formula	symmetry	theory	result
orthorhombic NaW₂O₅(AsO₄)	P2₁2₁2₁, no. 19	r2SCAN meta-GGA	electron occupation of the 2p subshell per oxygen atom 4.8; centroid of the occupied O 2p PDOS (E_VBM = 0) -2.47 eV
tetragonal Ti₅Mn₄Ga	P4/mmm, no. 123	r2SCAN meta-GGA	principal EFG component Vzz at the Ga site -2.57 ×10²¹ V/m²; Ga-site field-gradient asymmetry parameter 0.00; Ga quadrupolar coupling magnitude 10.6 MHz; highest Ga NQR frequency 5.32 MHz
Ni3Zn2Ge	P-3m1	r2SCAN meta-GGA	formation enthalpy -0.24 eV/atom
orthorhombic Nb₂CoSi₂	Immm, no. 71	r2SCAN meta-GGA	ρλ product along the least favorable axis 20.8 ×10⁻¹⁶ Ω m²; transport spin polarisation 0.0 %
monoclinic C₅H₉N₃O₂	P2₁/c, no. 14	r2SCAN+rVV10	shortest C–H distance 1.09 angstrom; shortest C–O distance 1.22 angstrom; shortest C–N distance 1.38 angstrom
orthorhombic CeB₂O₄F	Pbca, no. 61	r2SCAN+U	mean Bader charge on cerium atoms 2.33 e; mean Bader charge on boron atoms 2.43 e; mean Bader charge on oxygen atoms -1.59 e; mean Bader charge on fluorine atoms -0.81 e
monoclinic C₈H₂O₄F₄·2H₂O	P2₁/c, no. 14	r2SCAN+rVV10	mh* (∥ b) 3.6 mₑ; c-axis hole mass mh,c 4.4 mₑ
tetragonal PtAu₈	I4/mmm, no. 139	r2SCAN meta-GGA	density of states at the Fermi level with spin-orbit coupling 0.28 per eV per atom
hexagonal BaSrGa₂Si₂	P6₃/mmc, no. 194	r2SCAN meta-GGA	plasma frequency ωp 3.58 eV; rms Fermi velocity ⟨v_F²⟩^(1/2) 5.79 ×10⁵ m/s; ρ0λ product 22.6 ×10⁻¹⁶ Ω m²; minimum plasma frequency 2.38 eV; ωp,max 4.05 eV; electrical resistivity times electron mean free path (ρ·λ) for transport along the best axis 17.8 ×10⁻¹⁶ Ω m²
Y4Sn3	I-43d	r2SCAN meta-GGA	density of states at the Fermi level with spin-orbit coupling 0.10 per eV per atom
rhombohedral CeAlCO	R3̄m, no. 166	r2SCAN meta-GGA	saturation magnetic polarisation Js 0.009 T; P(EF) -24 %
Pb2RhF7	P21/c	r2SCAN meta-GGA	compression modulus 58 GPa
orthorhombic CoSeI	Pmmn, no. 59	r2SCAN+rVV10	CIE 1976 lightness 68; a* coordinate in CIELAB color space 2; CIELAB b* 5; C* 5
tetragonal Cs₂CuAuH₆	I4/mmm, no. 139	r2SCAN meta-GGA	shortest Cu–H distance 1.54 angstrom; shortest Au–H distance 1.64 angstrom; shortest Cs–H distance 3.18 angstrom
trigonal RbLiTiCl₆	P312, no. 149	r2SCAN with spin–orbit coupling	spin splitting of the valence band 5 meV; spin splitting of the conduction band 0.00 meV
orthorhombic RbLi₂(NH₂)₃	Cmcm, no. 63	r2SCAN+rVV10	VB1–VB2 splitting 0.17 eV